{"formula": "In-Ga-O in the amorphous phase (In:Ga at. ratio 1:1)", "case": "O atom (bonded to 2 In and 1 Ga; 3.94 Å from the defect) at interstitial H (charge +1; as a hydroxyl; nearest metals Ga at 2.5 Å, In at 2.7 Å, In at 2.7 Å, Ga at 2.8 Å and In at 3.1 Å)", "xc": "r²SCAN", "remark": "such values missed their lab check; a learned potential made the glass; the sign means little, as η is near 1", "quadrupole coupling C_Q of ¹⁷O [MHz]": 3.04, "field-gradient asymmetry η": 0.94}
{"formula": "MoO2Cl2 adsorption complex on an isolated two-dimensional MoSe2 single layer", "case": "not dissociated, surface concentration 0.66E14 cm-2", "xc": "r2SCAN+rVV10", "deformation energy of the surface [eV]": 0.00, "deformation energy of the adsorbate [eV]": 0.01, "interaction energy of the deformed adsorbate and surface [eV]": -0.44, "nonlocal dispersion term of the adsorption energy [eV]": -0.31, "zero-point energy change on adsorption [eV]": 0.01, "highest harmonic wavenumber of the adsorbate [cm-1]": 1029}
{"formula": "MFM capacitor at V = 0 (film: Pca21 ZrO2 (001), both electrodes: W (110))", "case": "8 cation planes thick, bcc W strained to fit the film, abrupt single-domain model, polarization counted from cubic fluorite, with 1 O added for each outermost cation at its top interface, polarized away from the top interface, at the interface that the polarization points toward", "xc": "r2SCAN+rVV10", "remark": "not checked against measurements", "distance from the film's outermost cations to the electrode's first plane [Å]": 2.57, "buckling of the electrode's first plane [Å]": 0.35, "Bader charge of the nearer half of the electrode [e/nm²]": 0.08, "mean Bader charge of the film's outermost O [e]": -1.26, "greatest height of the film's O beyond its outermost cations [Å]": 0.95}
{"formula": "sapphire (Al2O3)", "case": "Mg-on-Al substitution next to a Ga-on-Al substitution (Mg_Al–Ga_Al), charge +1, spin 1, about C1 symmetry, nucleus: O with 4 Al at 1.87 to 2.01 Å, 2.5 Å from the atom with the most spin", "xc": "r2SCAN on HSE06 geometries", "remark": "in a test radical the isotropic part was over 25% off the all-electron value", "isotropic ¹⁷O hyperfine coupling a [MHz]": -10.2, "axial ¹⁷O hyperfine coupling b (A∥ = a + 2b) [MHz]": -11.7}
{"formula": "β-Si3N4", "sg": "P6_3/m", "case": "missing N atom next to a Ti-on-Si substitution (v_N–Ti_Si), on N bonded to 3 Si at 1.73 Å on average, magnetization 0 μB per cell at charge -1 and 1 μB per cell at charge -2, not the lowest-energy form at charge -2", "xc": "r²SCAN", "remark": "this method missed its lab check", "transition level above valence band (-1/-2) [eV]": 3.64, "transition level below conduction band (-1/-2) [eV]": 1.35}
{"formula": "Sc/W co-substituted Pca2₁ Hf0.5Zr0.5O2 (Sc on 12.5% of cation sites, W on 6.25% of cation sites)", "case": "zero stress, single Hf13Zr13Sc4W2O64 SQS, single domain, axis 1 ∥ long axis, axis 3 ∥ P (fluorite reference)", "xc": "r2SCAN+rVV10", "remark": "not checked against measurements", "elastic constant C11 [GPa]": 335, "elastic constant C22 [GPa]": 374, "elastic constant C33 [GPa]": 372, "elastic constant C23 [GPa]": 119, "elastic constant C13 [GPa]": 92, "elastic constant C12 [GPa]": 123}
{"formula": "bare Pt(111)", "case": "reaction Ni(CO)4 → Ni(CO)3* + CO* (dissociative adsorption), 1.07 nm² cell", "xc": "r2SCAN+rVV10", "remark": "this method missed its lab check on barriers; its electronic state is in doubt", "activation barrier (from the adsorbed state) [eV]": 0.03, "transition-state energy (relative to the separated reactants) [eV]": -3.36, "reverse barrier [eV]": 0.31}
{"formula": "Mo", "sg": "Im-3m", "case": "Ta-N pair (Ta on Mo's site and interstitial N), 108-site supercell, 3.55 Å apart, sharing 2 host neighbours, N beside 6 Mo", "xc": "r²SCAN", "shortest N-Mo distance [Å]": 1.94}